Simulation summary

At the r²SCAN with HSE06 band edges level, the ruthenium interstitial in zircon-type ZrSiO4 (remark: a lower state may be missing; a charge may not be stable) shows a 0–0 transition energy for hole capture starting from charge state +1 of 3.96 eV, a relaxation energy for hole capture in charge state +1 of 1.67 eV, a mean phonon energy Eph for capture of a hole by the +1 charge state of 57 meV, a lower bound on the Huang–Rhys factor S for hole capture in charge state +1 of 29.5, a classical barrier for nonradiative hole capture in charge state +1 of 0.78 eV and a FWHM at room temperature of the luminescence from hole capture by a centre of charge +1 of 0.81 eV.

At the DD-RSH-CAM level, the boron interstitial in indium aluminum phosphide (InAl3P4) (No. 215) (alloy with an ordered atomic arrangement) (remark: a lower state may be missing; a charge may not be stable; this method missed its lab check on levels) shows a 0–0 transition energy for hole capture starting from charge state 0 of 1.82 eV, a relaxation energy for hole capture in charge state 0 of 0.15 eV, a mean phonon energy Eph for capture of a hole by the 0 charge state of 55 meV, a lower bound on the Huang–Rhys factor S for hole capture in charge state 0 of 2.7, a classical barrier for nonradiative hole capture in charge state 0 of 4.81 eV and an Eem (radiative h⁺ capture, initial charge 0) of 1.67 eV.

At the r²SCAN with HSE06 band edges level, lead substituting for aluminum in Al8SbAs7 (No. 216) (ordered alloy, 16e site, 4 As neighbours at a mean 2.48 Å) (remark: this method missed its lab check on levels) shows a 0–0 transition energy for hole capture starting from charge state 0 of 1.15 eV, a relaxation energy for hole capture in charge state 0 of 0.16 eV, a mean phonon energy Eph for capture of a hole by the 0 charge state of 31 meV, a lower bound on the Huang–Rhys factor S for hole capture in charge state 0 of 5.3, a classical barrier for nonradiative hole capture in charge state 0 of 1.49 eV and a FWHM at room temperature of the luminescence from hole capture by a centre of charge 0 of 0.23 eV.

At the r²SCAN with HSE06 band edges + a polaron self-interaction correction level, hafnium substituting for gallium in gallium aluminum phosphide (GaAl3P4) (No. 215) (alloy with an ordered atomic arrangement) (remark: this method missed its lab check on levels) shows a 0–0 transition energy for hole capture starting from charge state 0 of 1.86 eV, a relaxation energy for hole capture in charge state 0 of 0.11 eV and a FWHM at room temperature of the luminescence from hole capture by a centre of charge 0 of 0.17 eV.

At the DD-RSH-CAM level, As on Mg's site in MgZn3Se4 (P-43m) (an ordered alloy) shows a 0–0 transition energy for hole capture starting from charge state 0 of 2.25 eV, a relaxation energy for hole capture in charge state 0 of 0.99 eV, a mean phonon energy Eph for capture of a hole by the 0 charge state of 15 meV, a lower bound on the Huang–Rhys factor S for hole capture in charge state 0 of 64.9, a classical barrier for nonradiative hole capture in charge state 0 of 0.41 eV and an Eem (radiative h⁺ capture, initial charge 0) of 1.27 eV.

According to DD-RSH-CAM, tin substituting for sulfur in Zn4SeS3 (No. 215) (alloy with an ordered atomic arrangement) has a no-phonon line energy for electron trapping by the defect in charge state +1 of 1.94 eV, an E_rel (e⁻ capture at q = +1) of 0.59 eV, a mean phonon energy ħω for electron capture at q = +1 of 21 meV, a lower bound on the HR factor for electron capture at charge +1 of 28.1, a classical electron capture barrier ΔEb (initial charge +1) of 0.78 eV and an emission peak energy for radiative electron capture in charge state +1 of 1.35 eV.